Task: estimate the HSE03 result for the (010) PtAu5 surface (space group Cmmm, No. 65) (t_film = 6.0 Å).
Answer: theoretical energy gap 0.00 eV